| Compound | Symmetry | Theory | Highest polar longitudinal frequency [cm-1] | observed |
|---|---|---|---|---|
| calcium rhodium oxide Ca4RhO6 | R-3c | PBEsol+U | 598 | - |
| tin sulfide SnS2 | R-3m | r2SCAN and r2SCAN+rVV10 | 361 | - |
| silver mercury iodide Ag2HgI4 | P-42m | r2SCAN and r2SCAN+rVV10 | 129 | - |
| zinc-blende GaSb | F-43m | r2SCAN and r2SCAN+rVV10 | 235 | zone-centre LO phonon = 29.4 meV (polycrystal, 300 K, infrared reflectivity) |
| indium gallium arsenide InGa2As3 | Cc | r2SCAN and r2SCAN+rVV10 | 279 | - |
| C8H6O5Zn | C2/c | r2SCAN and r2SCAN+rVV10 | 3360 | - |
| CaGe4O9 | C2 | DFT-r2SCAN | 937 | - |
| barium cobalt fluoride BaCoF4 | Cc | PBEsol+U | 490 | - |
| CdSiN2 | I-42d | DFT-r2SCAN | 1004 | - |
| fergusonite NbYO4 | C2/c | DFT-r2SCAN | 844 | - |
| Ga2TeSe2 | I4_1md | r2SCAN and r2SCAN+rVV10 | 295 | - |
| strontium phosphide Sr3P4 | Fdd2 | r2SCAN and r2SCAN+rVV10 | 412 | - |
| sederholmite (NiSe) | - | PBEsol+U | 233 | - |
| BaYMgNbO6 | P1 | DFT-r2SCAN | 760 | - |
| zinc palladium oxide Zn2Pd3O8 | C2/m | DFT-r2SCAN | 688 | - |
| calcium tin arsenide Ca5Sn2As6 | Pbam | r2SCAN and r2SCAN+rVV10 | 258 | - |